Computed values

a-Ga-Zn-O (cation ratio Ga:Zn = 5:1), Ga atom (bonded to 4 O at 1.84 to 1.86 Å), defect-free quenched configuration #6
functional: DFT-r2SCAN
remark: such values missed their lab check; a learned potential made the glass
⁷¹Ga NMR quadrupolar coupling parameter C_Q: 16.5 MHz
quadrupolar asymmetry parameter η_Q: 0.15

a bilayer of GaSe-type GaInS2 (S-Ga-In-S from the bottom) on GaSe in AbbA BccB stacking, sites lettered from the bottom, anions in capitals, strained to a common lattice
functional: rev-vdW-DF2 with spin-orbit coupling
remark: not checked against measurements
energy of the top of the valence band measured from the vacuum level on the upper side, at 0.14 of the distance from Γ to K: -6.159 eV
VBM weight on layer 1 from the bottom: 69 %
VBM weight on layer 2 from the bottom: 31 %
E_C(Γ) − E_vac,top: -4.956 eV
layer-resolved CBM weight (layer 1, numbered bottom to top): 15 %
layer-resolved CBM weight (layer 2, numbered bottom to top): 85 %